Y3Ag2Al7 intermetallic in No. 166, (01-12) slab, AgAl2-terminated, with Y beneath / r2SCAN / outward shift δz of outer Ag atoms with respect to mid-slab: -0.05 Å / outward shift δz of outer Al atoms with respect to mid-slab: -0.02 Å
(100) Th2S3-type Ti2O3 surface in No. 62, O-terminated, with Ti beneath / r2SCAN+U / outward shift δz of outer O atoms with respect to mid-slab: 0.65 Å